Calculated properties

* ordered Hf1.875Ti0.125Ir [R-3m]: DFT (LDA) near-Fermi-level density of states (DOS, window half-width ≈ 0.4 eV) 0.922 states/eV per atom